Calculated properties

At the LAK ΔSCF on r2SCAN geometries level, an In atom (with a share of the trapped electrons; neighbours O at 2.12, 2.17, 2.24 and 2.29 Å; nearest metal Zn at 2.60 Å; 1.85 Å from the defect) at an O vacancy (charge 0; the missing O was bonded to 2 In, 1 Ga and 1 Zn; nearest metals Zn at 1.8 Å, In at 1.9 Å, In at 2.7 Å, Ga at 3.3 Å and Ga at 3.5 Å) in amorphous InGaZnO4 (cooled at 270 K/ps) (remark: not checked against measurements; a learned potential made the glass; includes a lasting rearrangement of the glass) shows a core-electron binding energy shift ΔCEBE of In 3d from the In mean in the defect-free film of -0.75 eV.